compound	space group	system	functional	remark	result
tetragonal Zr3Cu4Ge6	I4/mmm	iron at an interstitial site (Fe_i)	DFT (r2SCAN)	-	binding energy of one added Fe atom -0.26 eV; volume that one added Fe atom takes up 9.0 Å³; change of the cell's net moment with one Fe atom added 1.18 μB
rhombohedral La2Rh3Ge	R-3m	-	DFT (r2SCAN)	-	shear modulus 36 GPa; Young's modulus 98 GPa
Rh3B	Cmcm	(100) surface, slab: large	DFT (r2SCAN)	-	adsorption energy of CO by r2SCAN -2.14 eV
tetragonal InAsS4	I-4	-	HSE06+D3	-	theoretical least direct gap 3.38 eV; theoretical band gap with spin-orbit coupling 2.96 eV; density 3.63 g/cm³; energy above competing phases 83 meV/atom
Sc3Sn	P63/mmc	-	DFT (r2SCAN)	-	formation energy -0.51 eV per atom
cubic Gd3MgO	Pm-3m	-	r2SCAN+rVV10	-	shear modulus 42 GPa; Young's modulus 105 GPa
orthorhombic lanthanum monogermanide	Cmcm	(010) slab	DFT (r2SCAN)	-	surface energy 0.93 J/m²
orthorhombic MgSn2O3	Pnma	-	hybrid DFT (HSE06)	-	theoretical band gap 1.62 eV
TlSmW2O8	C2/c	-	hybrid DFT (HSE06)	4f levels left out	theoretical band gap 4.61 eV
HgC3NH10I3	P21/c	neutral I vacancy	r2SCAN+rVV10	-	change of the net moment by a vacancy 1 μB
MgGa2O4	P4122	neutral O vacancy, O-rich	DFT (r2SCAN)	-	formation energy 5.49 eV
tetragonal ordered Hg0.5Cd0.5Te	P-4m2	carbon at an interstitial site (C_i)	r2SCAN+rVV10	-	binding energy of one added C atom -4.99 eV; volume that one added C atom takes up -19.5 Å³; change of the cell's net moment with one C atom added 0.00 μB